Simulation summary

[HSE06 hybrid DFT] cubic ordered Ga0.875Al0.125As (space group F-43m), P-for-Ga substitution (P(Ga)), an ordered alloy, on the 4a site with 4 As neighbours at a mean 2.46 Å: nearest-neighbour distance dNN of P (neighbour: As), charge 0 = 2.43 Å, magnitude of the P displacement from its lattice site for defect charge 0 = 0.19 Å